gas-phase reaction Zr(OMe)4 + HF → ZrF(OMe)3 + MeOH by transition-state theory on PBE0-D3(BJ) (remark: not checked against measurements; the reactants first form a complex; the barrier from the reactants' complex may be much higher; at the collision or kT/h limit) → log10 of the rate per molecule in s⁻¹ under 100 Pa of the co-reactant (300 °C) 6.9
the gas-phase dissociative ionization e⁻ + AlMe(SiMe3) → Al(SiMe3)⁺ + CH3 + 2 e⁻ by ωB97M-V//ωB97X-D3(BJ) (remark: not checked against measurements) → thermochemical threshold energy at 0 K 8.61 eV
hydroxylated β-Ga2O3(010), with 5.8 terminal OH and 5.8 bridging OH per nm², after replacing 2.9 OH per nm² by Br, 1.37 nm² cell by RPBE//r2SCAN+rVV10 → shift of the vacuum level from the unmodified surface (against the potential deep in the slab) 0.89 eV
TaF5 bound to hydroxylated monoclinic HfO2(-111), areal OH densities: terminal 2.3/nm², bridging 2.3/nm², intact molecule, surface coverage 0.76 nm^-2 by HSE06-D3//r2SCAN+rVV10 (remark: not checked against measurements; partly dissociated, with a bond stretched by over 18%; distant slab atoms move, so it may depend on the cell's size; counts from the monomer, though the vapour can be largely dimers; a bond of the surface opens) → adsorption energy (negative if bound) -3.51 eV
low-cristobalite SiO2(101) (single-silanol coverage: 4.9 nm⁻²), band of the twist of NH2 bonded to Hf and N (mixed with the rock of NH2 bonded to Hf and N; bend of NH bonded to Hf and N; one mode per cell) at the reacting site after the step O-HfCl3* + N2H4 → O-HfCl2(NHNH2)* + HCl (earlier: HfCl4 binds at O-H and loses Cl as HCl), 1.6 nm² per periodic cell by GGA-PBEsol (remark: not checked against measurements; the product may have lower forms; rough, from few k-points) → infrared intensity (per cell, summed over both in-plane directions) 16 km/mol
O2 interstitial in melt-quenched amorphous InGaZnO4 (quench rate: 270 K/ps) by HSE06 (relaxed in HSE06) (remark: a learned potential made the glass; not checked against measurements, and a related check on crystals missed) → standard deviation over sites beside voids of the transition level (0/-2) 0.20 eV, standard deviation over sites beside voids of the transition level (0/-1) 0.26 eV, standard deviation over sites beside voids of the transition level (-1/-2) 0.28 eV
an isolated pair of neutral Be and Re atoms, lowest electronic state found, relative to the separate atoms by scalar-relativistic MP2 (remark: not checked against measurements) → interaction energy (0.45 Å apart) 654.1 eV, interaction energy (0.5 Å apart) 476.8 eV, interaction energy (0.6 Å apart) 268.3 eV
AlN(10-10) (clean surface), C atom (in C3H9Si; bonded to 3 H and Si, and to Al of the surface) of reacted SiMe4 (split into C3H9Si (on Al and N) and CH3 (on Al)), adsorbed at an areal density of 1.08/nm² by r2SCAN on r2SCAN+rVV10 geometries (remark: other products may be lower) → Bader charge of C (ground state) -0.89 e, Bader charge of C (with the core hole, counting its charge) -1.50 e, adsorbate's gain of Bader electrons with the core hole (which overstates the charge transfer) 0.16
GaCl2⁻ formation from gaseous Ga(SiCl3)Cl2 by electron-induced dipolar dissociation with loss of SiCl3⁺ by r2SCAN-D4//ωB97X-D3(BJ) (remark: not checked against measurements) → thermochemical threshold energy at 0 K 7.68 eV
rupture of the Ga–N bond of Ga(OH)2(H2O)-NHGa(OH)2(H2O) (a molecular model of GaN) on attack by acetic acid in water, 1 M etchant, 3 more waters treated explicitly, bond from the metal to the incoming group forms first by ωB97M-V/SMD//B3LYP-D4 (remark: this method missed its lab check; includes the metal's uptake of water; the metal may hold too few waters; forms with a further bridge, which can be much lower, were left out) → electronic energy of the reactant complex relative to the separated reactants -77.5 kJ/mol, electronic energy of the first transition state relative to the separated reactants (Ga-O forms and H transfer) -49.8 kJ/mol, electronic energy of the intermediate relative to the separated reactants (with the bond whole and a new group other than water on the metal) -96.1 kJ/mol, electronic energy of the second transition state relative to the separated reactants (Ga-N breaks) -40.1 kJ/mol, electronic energy of the product complex relative to the separated reactants -96.1 kJ/mol
β-Si3N4, Ti-H pair (Ti_Si–H_i), charge +1, C1 symmetry, local vibrational mode: the highest of 4, mainly a stretch of N-H by HSE06 at r2SCAN's lattice (remark: rough, as the stretch pulls hard on its neighbours) → harmonic wavenumber 2591 cm-1
addition reaction WOCl4 + HI → W(OH)Cl4I in the gas phase by ωB97X-D3(BJ) → Hirshfeld charge on the W in the product 0.59 e
*SiClI → *SiI + *Cl on t-WSi2(112) (tetragonal phase, Si-terminated) by optB88-vdW//rev-vdW-DF2 (remark: the same calculation in rev-vdW-DF2 missed its lab check) → activation barrier from the adsorbed reactant 0.32 eV
gaseous GeCl3(O2CH), name: trichloro(formato)germane by r2SCAN-D4//ωB97X-D3(BJ) (remark: not checked against measurements) → vertical ionization energy 10.65 eV, adiabatic ionization energy 10.10 eV, vertical electron affinity 0.51 eV, adiabatic electron affinity 2.11 eV, anion vertical detachment energy 3.67 eV
MgO [Fm-3m], B on Mg's site next to interstitial H, charge 0, C3v symmetry by RPBE at r2SCAN's lattice → bond length B-H (at the defect) 1.142 Å
4H-SiC [P63mc], interstitial N next to interstitial O, 4H polytype, charge +2, spin 1/2, about Cs symmetry, nucleus: Si with 4 C at 1.85 to 1.90 Å, 2.77 Å from the atom with the most spin, mean of 2 alike by PBEsol on HSE06 geometries → net spin on the atom (in its Voronoi cell) 0.035 electrons